Simulation summary

Task: estimate the DFT (PBEsol) result for a SrAg2Bi2(100) slab in P4/nmm, No. 129 (4.7 Å film).
Answer: surface energy 0.55 J m⁻²

Q: What does DFT-LDA give for the (10-10) surface of Al2O3 in P63/mmc (5.2 Å film) (remark: doubtful: it includes the strain energy of another functional's geometry)?
A: The surface energy is 1.54 J m⁻².
Experiment gives Al2O3 (phase not stated) a mean surface energy of 0.905 J/m² (face).